## Y2ScAlO6 [C2/m]
HSE06 results
theoretical smallest direct gap: 5.891 eV
hole effective mass (harmonic mean over directions): 1.040 m_0

## rhombohedral Se [R-3, No. 148], under 4.5 GPa
HSE06+D3 results
remark: doubtful
hole effective mass (harmonic mean over directions): 1.423 m_0
expt.: Se (trigonal, P3121) at ambient pressure: hole mass 1.4 m_e (density-of-states)

## C9H5N [P-1, No. 2]
HSE06+D3(BJ) results
theoretical smallest direct gap: 3.993 eV
hole effective mass (harmonic mean over directions): 3.356 m_0

## Cl [Cmce], at 6 GPa
r2SCAN results
theoretical smallest direct gap: 2.913 eV

## BaRuN3 [C2/m, No. 12]
HSE06 results
theoretical E_gap: 0.71 eV

## VCo2Ga [Pm-3m]
r2SCAN results
remark: doubtful: it includes the strain energy of another functional's geometry
relative energy vs. Fm-3m ordering: 76.14 meV per atom

## InB4NP4 [R3m, No. 160]
GFN1-xTB (tight binding) results
N(E) within ~0.2 eV of E_F: 0.137 states/eV per atom

## Sr2SnAs2 [Immm]
PBEsol results
N(E) within ~0.2 eV of E_F: 0.402 states/eV per atom